Computed values

Crystal, Space group, Theory, Stiffness matrix element C44 [GPa], Poisson's ratio from the Hill-averaged bulk and shear moduli, v_L (polycrystal) [km/s], Polycrystalline transverse sound velocity [km/s], Debye temperature from elastic wave velocities [K]
TiAl₂PbO₆, P4/mmm, MACE-MPA-0 (machine-learned potential), 79.19, 0.286, 6.597, 3.614, 549.8